Task: estimate the SevenNet-l3i5 (machine-learned potential) result for CrMo5Ge2 in P-4m2.
Answer: V/N 15 Å³ per atom